Simulation summary

interstitial C near the interface of SiO2 on 4H-SiC(11-20), 4.6 Å into the amorphous SiO2 from interface 2, bonded to 1 O + 1 Si at charge +2, bonded to 1 O + 2 Si at charge -2; r2SCAN (remark: one site in one model; a metastable level in HSE06; includes a wider rearrangement of the stack; its rebonding leaves an atom further out short of a bond; not converged with the cell's size; the same calculation in HSE06 missed its lab check); +2/+1 trap level above the valence band edge of 4H-SiC 1.12 eV